Calculated properties

a-HfO2 with a surface OH coverage of 6.7 per nm², reaction [C2H5S]* + HfCp(NMe2)3 → NMe2* + [C2H5S]Hf(C5H5)(NMe2)2 (HfCp(NMe2)3 = (cyclopentadienyl)tris(dimethylamido)hafnium) at a full inhibitor layer of ethanethiol (bound by EtSH + OH* → C2H5S* + H2O; 3.3 per nm²), 1.19 nm² cell, gas at 10 Pa by transition-state theory on optB88-vdW//r2SCAN+rVV10 (remark: not checked against measurements; an unconfirmed saddle; one patch of a glass that a learned potential made; the separated products may be too high; with estimated vibrations) → log10 of the net rate per site in s⁻¹ at 150 °C, for this reaction in the absence of competing ones -8.4, log10 of the net rate per site in s⁻¹ at 250 °C, for this reaction in the absence of competing ones -7.7, log10 of the net rate per site in s⁻¹ at 350 °C, for this reaction in the absence of competing ones -7.1
titanium nitride (TiN) (Fm-3m, no. 225), random distribution of H on the N sublattice, 5.8 per 100 lattice sites, or 12% of the N sites by r2SCAN on PBEsol geometries → approximate relative contribution of titanium to the PDOS at EF 91 %, approximate relative contribution of nitrogen to the PDOS at EF 9 %, approximate relative contribution of hydrogen to the PDOS at EF 0.0 %
alpha-quartz silica, point defect Fe_i, charge +2, spin 2, about C1 symmetry, nucleus: O with 2 Si at 1.64 to 1.66 Å, 2.46 Å from the atom with the most spin by HSE → ¹⁷O isotropic hyperfine coupling constant -5.51 MHz, ¹⁷O anisotropic HFCC A_aniso (A∥ = A_iso + 2A_aniso) -1.58 MHz, ¹⁷O quadrupole coupling constant -4.88 MHz, η 0.70, Voronoi spin population of the atom 0.025 electrons, Ns↑ − Ns↓ in the atom's PAW sphere 0.003 electrons
amorphous multicomponent oxide with In, Ga and Zn cations in a mole ratio of 1:1:4, O atom (bonded to 2 In and 2 Zn at 2.01 to 2.18 Å), defect-free, quenched sample 2 by LAK on r2SCAN geometries (remark: such values missed their lab check; a learned potential made the glass) → NQCC C_Q for ¹⁷O -2.80 MHz